DFT results

Cu2Ni, (010) film, ~11 Å thick, outermost Cu replaced by Fe
functional: DFT (PBEsol)
workfunction: 4.8 eV